When the aqueous cleavage of the W-O bond of WO2(OH)-OWO2OH (a cluster model of WO3) by HF (2 further explicit waters, etchant at 1 mol/L, a path on which the metal first binds the new group) is calculated with ωB97M-V/SMD//B3LYP-D4 (remark: this method missed its lab check; includes the metal's uptake of water; the metal may hold too few waters; forms with a further bridge, which can be much lower, were left out), the ΔG(separated reactants → reactant complex) at 25 °C is -11.7 kJ mol⁻¹, the relative Gibbs energy of TS1 (W-F bond forming and H transfer, 25 °C, separated reactants taken as zero) is -5.1 kJ mol⁻¹, the free energy of intermediate 1 (bond not yet cleaved, new ligand other than water bound to the metal) at 25 °C with respect to the separated reactants is -43.6 kJ mol⁻¹, the Gibbs free energy change from the isolated reactants to the second transition state (involving 2 H transfers) at 25 °C is 0.8 kJ mol⁻¹, the relative Gibbs energy ΔG of INT2 (bond uncleaved, incoming non-water group bound to the metal, 25 °C, separated reactants as zero) is -32.2 kJ mol⁻¹ and the Gibbs free energy of the product complex relative to the separated reactants at 25 °C is -25.2 kJ mol⁻¹. When an O atom (neighbours Ga at 1.86 Å (which has 4 O), Ga at 1.88 Å (4 O), Zn at 2.02 Å (4 O); 3.78 Å from the defect) at an O vacancy (charge 0; the missing O was bonded to 1 Ga and 2 Zn; nearest metals Zn at 1.4 Å, Ga at 1.5 Å, Zn at 2.2 Å, Ga at 3.2 Å and Ga at 3.5 Å) in a-Ga-Zn-O (cation ratio Ga:Zn = 1:2) (broadening = 1 eV, energy calibrated to expt. ZnO peak) is calculated with r²SCAN with half a core hole (remark: such values missed their lab check; a learned potential made the glass), the O K-edge onset energy (σ = 0.25 Mb) is 532.72 eV, the O K-edge XAS centroid (528–548 eV) is 539.01 eV, the O K-edge NEXAFS peak position (1st of 2) is 537.4 eV and the energy position of oxygen K-edge XANES peak 2 of 2 is 545.4 eV.